When NdOsH5 (Cmcm) is calculated with DFT-r2SCAN, the distance between the nearest osmium and hydrogen atoms is 1.69 Å and the distance between the nearest neodymium and hydrogen atoms is 2.37 Å. We ran DFT-r2SCAN on Ca2Au4Zn3Sn (P-4m2) and found that its distance between the nearest gold and zinc atoms is 2.48 Å, its distance between the nearest gold and tin atoms is 2.73 Å and its distance between the nearest calcium and gold atoms is 3.30 Å. We ran DFT-r2SCAN on SrAuAl (P6_3/mmc) and found that its distance between the nearest gold and aluminum atoms is 2.58 Å and its distance between the nearest strontium and gold atoms is 3.43 Å. We ran DFT-r2SCAN on ScTi5Fe6 (Immm) and found that its distance between the nearest titanium and iron atoms is 2.50 Å and its distance between the nearest scandium and iron atoms is 2.60 Å. When SrCaMgIn (F-43m) is calculated with DFT-r2SCAN, the distance between the nearest calcium and magnesium atoms is 3.45 Å, the distance between the nearest strontium and indium atoms is 3.45 Å and the distance between the nearest strontium and magnesium atoms is 3.45 Å. When Cr6AlSn (R-3) is calculated with DFT-r2SCAN, the closest Cr–Cr contact distance is 2.44 Å, the distance between the nearest chromium and aluminum atoms is 2.70 Å and the distance between the nearest chromium and tin atoms is 2.77 Å. When Sc6In2CO (Fm-3m) is calculated with DFT-r2SCAN, the distance between the nearest scandium and carbon atoms is 2.23 Å, the distance between the nearest scandium and oxygen atoms is 2.26 Å and the distance between the nearest scandium and indium atoms is 3.17 Å. When MgAu2In (P2/m) is calculated with DFT-r2SCAN, the distance between the nearest magnesium and gold atoms is 2.83 Å and the distance between the nearest gold and indium atoms is 2.97 Å. We ran DFT-r2SCAN on YIrGa3 (Pm-3m) and found that its distance between the nearest iridium and gallium atoms is 2.65 Å and its distance between the nearest yttrium and gallium atoms is 2.94 Å. We ran r2SCAN+rVV10 on Ba2TeSe (P4/mmm) and found that its distance between the nearest barium and selenium atoms is 3.41 Å and its distance between the nearest barium and tellurium atoms is 3.41 Å. When SrCu6As4 (I4/mmm) is calculated with DFT-r2SCAN, the distance between the nearest copper and arsenic atoms is 2.45 Å and the distance between the nearest strontium and arsenic atoms is 3.22 Å. We ran DFT-r2SCAN on Sr4Pt3Zn (Pmm2) and found that its distance between the nearest platinum and zinc atoms is 2.54 Å, its closest Pt–Pt contact distance is 2.81 Å and its distance between the nearest strontium and platinum atoms is 3.08 Å. When Sr2BiCuO6 (C2/m) is calculated with DFT-r2SCAN, the distance between the nearest copper and oxygen atoms is 1.83 Å, the distance between the nearest bismuth and oxygen atoms is 2.05 Å and the distance between the nearest strontium and oxygen atoms is 2.45 Å. When NaPdPaTe3 (Cmcm) is calculated with r2SCAN+rVV10, the distance between the nearest palladium and tellurium atoms is 2.68 Å, the distance between the nearest protactinium and tellurium atoms is 3.03 Å and the distance between the nearest sodium and tellurium atoms is 3.26 Å. We ran DFT-r2SCAN on Li2TlGaO4 (I-42m) and found that its distance between the nearest gallium and oxygen atoms is 1.85 Å, its distance between the nearest lithium and oxygen atoms is 1.97 Å and its distance between the nearest thallium and oxygen atoms is 2.16 Å. We ran DFT-r2SCAN on PdPt4Se8 (R-3m) and found that its distance between the nearest platinum and selenium atoms is 2.50 Å and its distance between the nearest palladium and selenium atoms is 2.69 Å. We ran DFT-r2SCAN on Ti2RhPt6 (C2/m) and found that its distance between the nearest titanium and platinum atoms is 2.64 Å, its closest Pt–Pt contact distance is 2.66 Å and its distance between the nearest titanium and rhodium atoms is 2.69 Å. When Ag2BiPuSe4 (P2/m) is calculated with DFT-r2SCAN, the distance between the nearest silver and selenium atoms is 2.87 Å, the distance between the nearest plutonium and selenium atoms is 2.94 Å and the distance between the nearest bismuth and selenium atoms is 2.95 Å. We ran DFT-r2SCAN on Ba3IrN3 (P6_3/m) and found that its distance between the nearest iridium and nitrogen atoms is 1.87 Å and its distance between the nearest barium and nitrogen atoms is 2.83 Å. We ran DFT-r2SCAN on Yb2Fe3Si5 (P4/mnc) and found that its distance between the nearest iron and silicon atoms is 2.31 Å and its distance between the nearest ytterbium and silicon atoms is 2.77 Å. We ran DFT-r2SCAN on Sc7Rh2Se2 (Imm2) and found that its distance between the nearest scandium and rhodium atoms is 2.60 Å and its distance between the nearest scandium and selenium atoms is 2.77 Å. When Ba4SrIn6 (P-6m2) is calculated with DFT-r2SCAN, the closest In–In contact distance is 3.01 Å, the distance between the nearest strontium and indium atoms is 3.38 Å and the distance between the nearest barium and indium atoms is 3.68 Å. When Hf8Ni21 (P-1) is calculated with DFT-r2SCAN, the closest Ni–Ni contact distance is 2.35 Å and the distance between the nearest hafnium and nickel atoms is 2.56 Å. We ran DFT-r2SCAN on Sc2Mg2CuAgAu2 (P-4m2) and found that its distance between the nearest scandium and gold atoms is 2.82 Å, its distance between the nearest scandium and copper atoms is 2.82 Å, its distance between the nearest magnesium and gold atoms is 2.84 Å, its distance between the nearest magnesium and copper atoms is 2.84 Å and its distance between the nearest magnesium and silver atoms is 2.87 Å. We ran DFT-r2SCAN on Ag5Al2F12 (C2/m) and found that its distance between the nearest aluminum and fluorine atoms is 1.75 Å and its distance between the nearest silver and fluorine atoms is 2.13 Å. When ordered TiGa0.5Al1.5 (Cmmm) is calculated with DFT-r2SCAN, the closest Al–Al contact distance is 2.67 Å, the distance between the nearest titanium and gallium atoms is 2.70 Å and the distance between the nearest titanium and aluminum atoms is 2.74 Å. When Fr2MnCl6 (Fm-3m) is calculated with r2SCAN+U+rVV10, the distance between the nearest manganese and chlorine atoms is 2.30 Å and the distance between the nearest francium and chlorine atoms is 3.64 Å. We ran DFT-r2SCAN on Mg4CuAu2 (R-3m) and found that its distance between the nearest magnesium and gold atoms is 2.72 Å and its distance between the nearest magnesium and copper atoms is 2.76 Å. When ReTe2Cl12 (P-1) is calculated with r2SCAN+rVV10, the distance between the nearest tellurium and chlorine atoms is 2.33 Å and the distance between the nearest rhenium and chlorine atoms is 2.35 Å. We ran DFT-r2SCAN on Zn5Al7 (Pmm2) and found that its distance between the nearest zinc and aluminum atoms is 2.75 Å and its closest Al–Al contact distance is 2.79 Å. When In2GaAlSe6 (C2/c) is calculated with r2SCAN+rVV10, the distance between the nearest aluminum and selenium atoms is 2.40 Å, the distance between the nearest gallium and selenium atoms is 2.40 Å and the distance between the nearest indium and selenium atoms is 2.69 Å. When MgZnMn4S8 (I-4m2) is calculated with DFT-r2SCAN, the distance between the nearest manganese and sulfur atoms is 2.34 Å, the distance between the nearest zinc and sulfur atoms is 2.35 Å and the distance between the nearest magnesium and sulfur atoms is 2.41 Å.